When Ir in place of one Ni atom 0.1 Å below the Ni/Si-terminated NiSi(010) surface (axes b < a < c) is calculated with r²SCAN+rVV10 on rescaled rev-vdW-DF2 geometries (remark: the same calculation in rev-vdW-DF2 missed its lab check on pure metals), the Ir-for-Ni substitutional energy E<sub>subst</sub> (reference states: pure solid Ir, pure ferromagnetic solid Ni) is -0.19 eV and the E<sub>segr</sub> from a like site at 5.0 Å depth to this site (negative if exothermic) is 0.24 eV. When Nb substituted for one Mo atom 2.3 Å beneath the Mo/Si-terminated tetragonal MoSi<sub>2</sub>(110) surface is calculated with RPBE on rescaled rev-vdW-DF2 geometries (remark: the same calculation in rev-vdW-DF2 missed its lab check on pure metals), the Nb_Mo defect formation energy with chemical potentials from solid Nb and solid Mo is 0.19 eV and the E<sub>segr</sub> from a like site at 4.6 Å depth to this site (negative if exothermic) is -0.01 eV. When one substitutional antimony atom on the titanium sublattice 4.6 Å beneath the Si/Ti-terminated (131) facet of TiSi<sub>2</sub> in the C54 structure (cell edges a₀ < b₀ < c₀) is calculated with rev-vdW-DF2 (remark: this method missed its lab check on pure metals), the reaction energy of Sb-for-Ti substitution by SbH<sub>3</sub> gas, with 3/2 H<sub>2</sub>(g) and solid Ti as by-products is 3.07 eV. We ran RPBE on r²SCAN geometries on Hf substituting for Ru in amorphous Ru<sub>50</sub>Ti<sub>50</sub> (averaged over sites) (remark: not checked against measurements; a learned potential made the glass) and found that its ΔE<sub>sub</sub>, reference: bulk Hf, bulk Ru is 0.57 eV.